Simulation summary

[LAK on r2SCAN geometries] amorphous In-Ga-Zn oxide (In:Ga:Zn = 3:1:1), O atom (of those within 4 Å) whose 1s level changes most at an O vacancy holding one H (charge -1; with two electrons trapped on metals) (remark: such values missed their lab check; a learned potential made the glass; most sites may ionize in a larger cell; some sites aren't minima in HSE06; some sites include a lasting rearrangement of the glass; most sites are probably less stable than at charge +1): site-averaged magnitude of C_Q for ¹⁷O (30 sites) = 3.39 MHz, unsigned ¹⁷O QCC (C_Q), min. over 30 sites = 1.19 MHz, 30-site maximum of the magnitude of C_Q = eQV_zz/h for O-17 = 5.24 MHz, 1σ variation over 30 sites in the unsigned ¹⁷O NMR quadrupolar coupling C_Q = 1.18 MHz, average absolute ¹⁷O quadrupole coupling constant C_Q for the 3 sites where O is bonded to 2 In and 1 Ga = 3.72 MHz, average absolute ¹⁷O quadrupole coupling constant C_Q for the 3 sites where O is bonded to 2 In and 1 Zn = 4.93 MHz